Ag3Cu4 in I4mm by LAK -> density of states within about 0.4 eV of the Fermi level 0.275 states/eV per atom
CuPd3Se6 in R3, carbon on the selenium site (site 1 of 2), substituted fraction x = 1/24 by PBEsol -> density of states within about 0.4 eV of the Fermi level 0.477 states/eV per atom
Hf4S3Se3Te2 in Cm, phosphorus on the selenium site (site 2 of 3), substituted fraction x = 1/6 by LDA -> density of states within about 0.4 eV of the Fermi level 0.206 states/eV per atom
Hf4IrPd in P4/mcc, Au substituting for Pd, 1 in 4 by PBEsol -> density of states within about 0.4 eV of the Fermi level 1.105 states/eV per atom